Calculated properties

At the transition-state theory on ωB97M-V//r2SCAN+rVV10 level, the reaction O-H* + Hf(NMe2)4 → O-Hf(NMe2)3* + HNMe2 (Hf(NMe2)4 = tetrakis(dimethylamido)hafnium) at a full inhibitor layer of bis(dimethylamino)dimethylsilane (bound by SiMe2(NMe2)2 + H* → SiC4H12N* + C2H7N; 2.0 per nm²) on (0001) surface of β-Si3N4 with 6.0 OH and 6.0 NH groups per square nanometre (1.50 nm² cell, gas at 10 Pa) (remark: not checked against measurements; a higher saddle may lie on the way; from a constrained structure, not a true saddle; the slab has a lower form; with estimated vibrations) shows an Arrhenius activation energy at 250 °C, relative to the adsorbed state of 2.18 eV, a log10 of the first-order rate constant for reaction of the adsorbed species, in s⁻¹, at 250 °C of -8.7 and a decadic logarithm of the reaction probability per incident molecule at 250 °C of -22.7.

At the r2SCAN+rVV10 level, pseudomorphic Rh on bare cubic TaN(100) (2 monolayers) (remark: includes a change of the substrate itself; a form with a torn or sheared substrate is lower; a soft, vacancy-free slab, unlike the real crystal; the slab's layers can slide, which moves energies by 0.2 eV) shows an E_vac − E_F of 4.38 eV, a nearest-neighbour distance between first-layer atoms and substrate N atoms of 2.13 angstrom, an atoms-in-molecules (AIM) charge per atom of the first layer of -0.32 e, a layer-resolved Hirshfeld spin moment per atom of the top layer, absolute value of 1.51 μB and a d-band center (ε_d) of the topmost layer relative to E_F of -1.72 eV.

At the r²SCAN level, the Al_Hf substitutional defect in the Mo(110)/m-HfO2(010)/Mo(110) heterostructure (10.4 Å from the electrode's outer plane at interface 1, in the monoclinic HfO2, at a site bonded to 7 O, 9.4×10¹³ per cm²) (remark: one site in one model; not checked against measurements) shows a ΔH_f at the electrode Fermi level vs. fcc Al and hcp Hf of 2.30 eV.

According to ωB97X-D3(BJ), gaseous RhCl(NH2) (name: amidochlororhodium) (remark: a ground state's spin is unsure) has a net Hirshfeld charge on the Rh atom of 0.38 e, a net Hirshfeld charge on the Cl atom of -0.31 e, a Hirshfeld charge on the NH2 ligand of -0.07 e, a Hirshfeld spin density on Rh of 0.94, a Hirshfeld spin density on Cl of 0.03 and a sum of Hirshfeld atomic spin populations over the amido ligand of 0.04.

At the r²SCAN level, a Ga atom (bonded to 4 O; 3.52 Å from the defect) at interstitial H (charge -1; as a hydroxyl; nearest metals Ga at 2.5 Å, Ga at 2.6 Å, Zn at 2.7 Å, Zn at 2.7 Å and Zn at 3.0 Å) in a-InGaZnO (In:Ga:Zn = 2:1:2) (remark: not checked against measurements; a learned potential made the glass; it may ionize in a larger cell; metals trap two of the electrons, and in HSE06 such forms are almost never as stable as charge +1; includes a lasting rearrangement of the glass; without the cell's charged background, about 0.2 eV higher per unit of positive charge; with the core hole its sign may differ) shows a Ga 1s binding energy shift in the initial-state approximation, relative to the Ga mean in the pristine film of 0.18 eV and a Ga 1s binding energy shift in the initial-state approximation, relative to the same atom without the defect of 0.12 eV.

According to r2SCAN on HSE06 geometries, the Si_Al–H_i center in α-Al2O3 (R-3c) (charge -1, spin 1/2, about C3 symmetry, nucleus: O with 4 Al at 1.85 to 1.98 Å, 3.94 Å from the atom with the most spin, mean of 3 alike) has a ¹⁷O quadrupole coupling constant of 2.22 MHz and an atomic spin population (Voronoi partitioning) of 0.003 electrons.

At the harmonic transition-state theory on rev-vdW-DF2 level, the reaction TiCpCl3* → Ti(cyclo[CCHCHCHCH])Cl3* + H* on Si-terminated C54-TiSi2(111) (remark: this method missed its lab check on barriers) shows a log10 k_f(200 °C) in s⁻¹ of 4.1, a log10 k_f(300 °C) in s⁻¹ of 5.6, a log10 k_f(400 °C) in s⁻¹ of 6.6, a log10 of the reverse rate coefficient in s⁻¹ per surface site at 300 °C, for unit coverages of the reacting species of 4.2 and a log10 of the reactive sticking coefficient at 300 °C of -6.7.

According to RPBE + transition-state theory with r2SCAN vibrations, the v_Al defect in Al3Ni (Pnma) (remark: the same calculation in r2SCAN missed its lab check on diffusion in compounds) has a base-10 logarithm of the c-axis defect diffusivity in cm²/s at 300 °C of -5.2.

At the HISS level, F_i in a-In-Zn-O (In:Zn = 2:1) (at a site where it rests at charge -1 as a fluoride ion, with F bonded to Zn at 2.04 Å, In at 2.25 Å, Zn at 2.26 Å, Fermi level at the conduction band minimum, against ½F2) (remark: a learned potential made the glass; not checked against measurements; one site in one model) shows a formation energy in charge state -1 of -3.28 eV.

According to ωB97X-D3(BJ), gaseous SiCpH⁺ (doublet, cation of: (cyclopentadienyl)hydridosilicon) has a ZPE of 2.501 eV.

According to RPBE//rev-vdW-DF2, Al/Ir-terminated IrAl(110) with adsorbed Al(C2H5)Cl2 (remark: the same calculation in rev-vdW-DF2 missed its lab check) has a binding energy to the surface (negative if bound) of -0.91 eV and an energy of formation from Al(s), CH4(g), HCl(g) and H2(g) of -1.40 eV.

According to r2SCAN+rVV10, the band of the bend of CH bonded to two C and Hf (the 5th highest in wavenumber of 5 such; 3 modes per cell) at the reacting site before the step O-Hf(C5H5)(NMe2)2* → O-HfH(C5H5)(NMe2)* + MeN=CH2 (earlier: HfCp(NMe2)3 binds at O-H and loses NMe2 as HNMe2) on α-cristobalite SiO2(101) with 4.9 single silanols per nm² (1.6 nm² cell) (remark: such values missed their lab check in r2SCAN+rVV10) has a harmonic freq. (intensity-weighted avg.) of 817 cm⁻¹ and an ω_harm (D in place of H) of 633 cm⁻¹.